DFT results

Calculations on an O atom (bonded to 2 In and 2 Zn; 2.71 Å from the defect) at an O vacancy holding one H (charge +1; as H on metal; the missing O was bonded to 3 In and 1 Zn; nearest metals In at 1.8 Å, In at 2.5 Å, In at 2.8 Å, In at 2.9 Å and Zn at 3.0 Å) in amorphous InGaZnO4 of low density (5.53 g/cm³) with HSE06 on r2SCAN geometries (remark: such values missed their lab check; a learned potential made the glass) yield a quadrupole coupling C_Q of ¹⁷O of -1.37 MHz.